First-principles data

With PET-OMAD-S+D3(BJ) (machine-learned potential), we obtain for AgH4WNO4 (space group I-4) a lowest optical phonon at the zone centre (negative if imaginary) of -163.8 cm⁻¹.
With GGA-PBEsol, we obtain for Na2AgF3 (space group P-3m1) a lowest optical phonon at the zone centre (negative if imaginary) of 69.18 cm⁻¹, a mean electronic relative permittivity of 2.573 and a long-wavelength refractive index (mean over directions) of 1.604.
Calculations on HfCuZn (space group P-62m) with SevenNet-0 (machine-learned potential) yield a lowest optical phonon at the zone centre (negative if imaginary) of 62.97 cm⁻¹.
Calculations on Y3Tl (space group Pm-3m) (-0.75% biaxial strain in the (111) plane) with HSE yield a lowest optical phonon at the zone centre (negative if imaginary) of 78.92 cm⁻¹.
With SevenNet-0+D3(BJ) (machine-learned potential), we obtain for C5H13Cl3N2Cd (space group P21) a lowest optical phonon at the zone centre (negative if imaginary) of 29.18 cm⁻¹.
With DFT-LDA, we obtain for HfSeHBr (space group R3m) a lowest optical phonon at the zone centre (negative if imaginary) of 128.9 cm⁻¹.
Calculations on Ir2Tl5 (space group C2/c) with GGA-PBEsol yield a lowest optical phonon at the zone centre (negative if imaginary) of 28.30 cm⁻¹.
With PET-MAD-S 1.6 (machine-learned potential), we obtain for AlB2N2As (space group P3m1) a lowest optical phonon at the zone centre (negative if imaginary) of 168.3 cm⁻¹.
With SevenNet-l3i5 (machine-learned potential), we obtain for LaRuSi2 (space group Cmcm) a lowest optical phonon at the zone centre (negative if imaginary) of 72.75 cm⁻¹.
Calculations on CsCdN3O6 (space group R3) with GGA-PBEsol yield a lowest optical phonon at the zone centre (negative if imaginary) of 59.58 cm⁻¹, a mean electronic relative permittivity of 3.128, a long-wavelength refractive index (mean over directions) of 1.769 and a birefringence (extraordinary less ordinary index) of -0.004.
With GGA-PBEsol, we obtain for V3Ag2 (space group I4/mmm) a lowest optical phonon at the zone centre (negative if imaginary) of 102.7 cm⁻¹.
Calculations on NaHg2GaS4 (space group I-42m) with GGA-PBEsol yield a lowest optical phonon at the zone centre (negative if imaginary) of 23.55 cm⁻¹.
With EAM (force field), we obtain for CoNi4Cu3 (space group Cmm2) a lowest optical phonon at the zone centre (negative if imaginary) of 126.7 cm⁻¹.
Calculations on U2OsC2 (space group I4/mmm) with DFT-LDA yield a lowest optical phonon at the zone centre (negative if imaginary) of 95.34 cm⁻¹.
Calculations on IrPt2Cu3 (space group Pmmm) with GGA-PBEsol yield a lowest optical phonon at the zone centre (negative if imaginary) of 76.46 cm⁻¹.
Calculations on CoPt4Zn (space group P4/mmm) with GGA-PBEsol yield a lowest optical phonon at the zone centre (negative if imaginary) of 61.39 cm⁻¹.
Calculations on BaMgBiTaO6 (space group F-43m) with BEEF-vdW yield a lowest optical phonon at the zone centre (negative if imaginary) of -245.7 cm⁻¹.
With HSE06+D3(BJ), we obtain for C6H2F4 (space group P21/c) (under 4 GPa pressure) a lowest optical phonon at the zone centre (negative if imaginary) of 51.22 cm⁻¹.
Calculations on Mg3BN3 (space group P4/mmm) ((100) biaxial strain, ε = +0.75%) with SOGGA11 yield a lowest optical phonon at the zone centre (negative if imaginary) of 141.3 cm⁻¹.
With GGA-PBEsol, we obtain for MgAu2SiSe4 (space group I-42m) a lowest optical phonon at the zone centre (negative if imaginary) of -29.19 cm⁻¹.
With GGA-PBEsol, we obtain for K3AlP2 (space group C2/c) a lowest optical phonon at the zone centre (negative if imaginary) of 25.63 cm⁻¹.
Calculations on BeCd4Te5 (space group I-4) with PET-MAD-S 1.6 (machine-learned potential) yield a lowest optical phonon at the zone centre (negative if imaginary) of 45.14 cm⁻¹.
With GGA-PBEsol, we obtain for MgSb2O6 (space group P-421m) a lowest optical phonon at the zone centre (negative if imaginary) of 98.74 cm⁻¹.
With GGA-PBEsol, we obtain for Gd2Ag2In (space group P4/mbm) a lowest optical phonon at the zone centre (negative if imaginary) of 46.53 cm⁻¹.